Q: What does DFT (r2SCAN) give for Mg2Ag7 [Cmcm]?
A: The cell volume per atom is 17.5 Å³ per atom.

Task: estimate the DFT (r2SCAN) result for V6WRe [P4/mmm].
Answer: number of 3d electrons per vanadium atom in filled states 4.0, occupied V 3d band centre relative to E_F -1.50 eV, number of 5d electrons per tungsten atom in filled states 5.1, occupied W 5d band centre relative to E_F -2.19 eV, number of 5d electrons per rhenium atom in filled states 6.1 and occupied Re 5d band centre relative to E_F -2.62 eV

Q: What does DFT (r2SCAN) give for Ca2Pt5P2 [P4/mmm] (remark: metallic, and in good metals electrons carry most of the heat)?
A: The bulk modulus divided by modulus of rigidity is 2.70, the longitudinal sound velocity v_L is 4.21 km/s, the S-wave velocity V_S is 2.09 km/s, the average acoustic velocity is 2.35 km/s, the Debye temperature T_D is 274 K and the minimum lattice thermal conductivity is 0.72 W/m-K.

Task: estimate the DFT (r2SCAN) result for Sr2TiPt4Ga3 [P-4m2].
Answer: nearest-neighbour Pt–Ga distance 2.55 Å, nearest-neighbour Ti–Pt distance 2.60 Å and nearest-neighbour Sr–Ga distance 3.23 Å